Computed values

crystal & space group & case & functional & remark & result \\
\hline
(110)-oriented TaMn2Si surface & #225 & 8.2 Å thick film & DFT (PBEsol) & - & theoretical band gap 0.00 eV \\
hexagonal close-packed nickel & - & Al_Ni, substitution level 1/36 & DFT (PBEsol) & doubtful & substitution energy -1.65 eV \\
TiWCN & #143 & V_Ti⁰ (site 3 of 3), 36-atom host supercell & DFT (r2SCAN) & - & density of states within about 0.4 eV of the Fermi level 0.371 states/eV per atom \\
ScAgH4Cr2O10 & #2 & Nb_Cr, substitution level 1/6 & DFT (r2SCAN) & - & lattice constant a 5.613 Å; lattice constant b 6.029 Å; lattice constant c 7.315 Å; mean distance from the doped site to its 4 nearest neighbours 1.851 Å; change in volume per atom 0.651 % \\
Al2TeSe4 & I4/m & (101) surface, 9.7 Å film & DFT (LDA) & - & ionization energy 5.80 eV \\
(100)-oriented ScZrSi surface & #129 & 16.0 Å thick film & DFT (r2SCAN) & - & density of states within about 0.2 eV of the Fermi level 0.813 states/eV per atom \\
TaNbW2 & Fm-3m & (110) surface, 4.5 Å film & DFT (PBEsol) & - & work function 4.64 eV \\
Sc2VNi9 & #123 & W_V, substitution level 1/4 & N12 & - & density of states within about 0.4 eV of the Fermi level 0.569 states/eV per atom \\